{"formula": "Mn2NiZn3", "sg": "P4/mmm", "xc": "LAK", "density of states within about 0.2 eV of the Fermi energy [states/eV per atom]": 0.581, "spin polarization near the Fermi level [%]": -35.82, "max. atomic spin moment m_s [μB]": 3.681}
{"formula": "Co₄FeCr₃", "sg": "I4/mmm", "case": "ε_biax = -3% in the (001) plane", "xc": "DFT-PBEsol", "remark": "doubtful", "volume [Å3/atom]": 10}
{"formula": "Hg₃Pb₂S₂Te₃", "sg": "Imm2", "case": "external pressure of 6 GPa", "xc": "DFT-HSE06", "theoretical energy gap [eV]": 0.0}
{"formula": "Al₅Ni₂La", "sg": "Immm", "xc": "SCAN+rVV10", "remark": "doubtful: it includes the strain energy of another functional's geometry", "E_form [eV atom⁻¹]": -0.7}
{"formula": "CdAg₆Mg₅", "sg": "Immm", "xc": "PET-MAD-S 1.6 (machine-learned potential)", "volume [Å3/atom]": 18}
{"formula": "GeTiSe3", "sg": "R-3", "case": "at 4.5 GPa", "xc": "r2SCAN+D3(BJ)", "density of states within about 0.2 eV of the Fermi energy [states/eV per atom]": 0.453, "spin polarization near the Fermi level [%]": 62.53, "max. atomic spin moment m_s [μB]": 0.301}
{"formula": "Li₃FrS₂", "sg": "P3̄m1", "xc": "DFT-PBEsol", "E_form [eV atom⁻¹]": -1.0}
{"formula": "PbNiMgLi", "sg": "F4̄3m", "xc": "DFT-PBEsol", "theoretical energy gap [eV]": 0.0}
{"formula": "MgVCl6", "sg": "R-3", "xc": "DFT-PBEsol", "volume [Å3/atom]": 21}
{"formula": "Al₂GaInN₃P", "sg": "Ima2", "xc": "TPSSh", "theoretical energy gap [eV]": 0.5}
{"formula": "PbAg₄", "sg": "R3̄m", "xc": "DFT-r2SCAN", "min. optical phonon freq. at Γ (imag. as negative) [cm⁻¹]": 24.33}
{"formula": "HfSrSe₃", "sg": "Amm2", "xc": "SCAN0", "theoretical minimum direct energy gap [eV]": 2.470, "median of the optical transition energies [eV]": 5.213}